DFT results

Q: What does WC give for CuAlS2 (Amm2)?
A: The computed E_gap is 0.00 eV.
Measurements on CuAlS2 (chalcopyrite, I-42d) find a band gap of 3.6 eV.

Task: estimate the r²SCAN result for NbIr2RuO8 (Cmm2).
Answer: D(E) averaged from about 0.4 eV below to about 0.4 eV above E_F 0.318 states/eV per atom, spin polarisation near the Fermi level 2.64 % and largest single-site spin moment (m_max) 0.773 μB

Q: What does GGA-PBEsol give for TiHf2CN2 (I4mm)?
A: The cell parameter a is 3.154 Å, the unit-cell edge length c is 13.33 Å, the mass per unit volume is 11.15 g/cm^3, the mean nearest-neighbor separation is 2.167 Å, the min. Hf–1NN distance is 2.172 Å and the distance from hafnium to the furthest atom in its first coordination sphere is 2.349 Å.

Q: What does GGA-PBE give for Co3Mn (Pm-3m) (+0.5% biaxial strain in the (001) plane) (remark: doubtful)?
A: The atomic volume is 10.4 A^3/atom.